DFT results

r²SCAN+U run on Ba2NiRhO6 in Fm-3m, (110) surface, ending in 2 O over Ba2NiRhO2 finished: outer atoms move out from slab middle (O) = -0.08 Å
r2SCAN run on (011)-oriented Ta3W surface in Immm, orthorhombic, outermost layer half a layer of Ta, subsurface Ta and W finished: outer atoms move out from slab middle (Ta) = -0.27 Å
r2SCAN run on (001)-oriented Sc5SiS5 surface in C2/m, monoclinic, outermost layer half a layer of S, subsurface ScS finished: outer atoms move out from slab middle (S) = -0.03 Å
r2SCAN run on Ca3InP3 in Pnma, (101) surface, ending in Ca over Ca, P and P finished: outer atoms move out from slab middle (Ca) = -0.43 Å
r2SCAN run on (10-10)-oriented BaTl2 surface in P6_3/mmc, hexagonal, outermost layer half a layer of Ba, subsurface Tl finished: outer atoms move out from slab middle (Ba) = -0.37 Å
r2SCAN run on (001)-oriented CaTi2F10 surface in C2, monoclinic, outermost layer half a layer of F, subsurface F and TiF finished: outer atoms move out from slab middle (F) = 0.03 Å
r²SCAN+rVV10 run on (10-1)-oriented BaSe2 surface in C2/c, monoclinic, outermost layer Se, subsurface Ba finished: outer atoms move out from slab middle (Se) = 0.06 Å
r2SCAN run on Ti2NbSi6 in C222, (010) surface, ending in half a plane of Nb over 2 Si finished: outer atoms move out from slab middle (Nb) = -0.24 Å
r2SCAN run on (102)-oriented EuBi2O4I surface in P4/mmm, tetragonal, outermost layer O, subsurface O and EuBi2I finished: outer atoms move out from slab middle (O) = -0.30 Å
r2SCAN run on monoclinic AlNbO4 in C2/m, (001) surface, ending in 2 O over Al finished: outer atoms move out from slab middle (O) = 0.02 Å
r²SCAN+rVV10 run on (210)-oriented Cd4BeTe5 surface in I-4, tetragonal, outermost layer Te, subsurface Cd4BeTe3 finished: outer atoms move out from slab middle (Te) = 0.16 Å
r2SCAN run on (10-11)-oriented Co2Sn3Te3 surface in R-3, rhombohedral, outermost layer half a layer of Sn2Te2, subsurface SnTe2 finished: outer atoms move out from slab middle (Te) = 0.15 Å, outer atoms move out from slab middle (Sn) = 0.08 Å
r2SCAN run on (001)-oriented Y6As3PSe2 surface in C2/m, monoclinic, outermost layer half a layer of As, subsurface Y and Se finished: outer atoms move out from slab middle (As) = -0.05 Å
r2SCAN run on (21-30)-oriented Al5C3N surface in P6_3mc, hexagonal, outermost layer Al3CN, subsurface Al4C4 finished: outer atoms move out from slab middle (C) = 0.19 Å, outer atoms move out from slab middle (N) = -0.35 Å
r2SCAN run on westerveldite (FeAs), (101)-oriented surface, outermost layer As, subsurface Fe2As finished: outer atoms move out from slab middle (As) = 0.04 Å
r²SCAN+U run on (310)-oriented Ca2Ni3O8 surface in C2/m, monoclinic, outermost layer O, subsurface O and Ni finished: outer atoms move out from slab middle (O) = -0.80 Å